Calculated properties

Within SCAN+rVV10, La₂OS₂ (Ibam, #72) is found to have an energy of formation of -3.1 eV/atom.
Mg2OS (Pmmn) (-0.8% biaxial strain in the (001) plane) was studied in GGA-PBEsol, where its energy relative to the unstrained cell equals 1.347 meV/atom and its mean in-plane stress, positive in tension equals -1.694 GPa.